Simulation summary

[PBEsol] MoN2Nb (11-20) (P63/mmc), 5.8 Å thick film: surface energy per unit area = 2.74 J m-2
[vdW-DF2] SrPtAuAl5 (Imm2), (100) surface, 6.2 Å film (remark: doubtful: it includes the strain energy of another functional's geometry): surface energy per unit area = 0.87 J m-2
[PET-OMAD-S (machine-learned potential)] HfRuSi (010) (Pnma), 4.0 Å thick film: surface energy per unit area = 2.39 J m-2
[PBEsol] HfPdCu (I4mm), (100) surface, 8.4 Å film: surface energy per unit area = 2.42 J m-2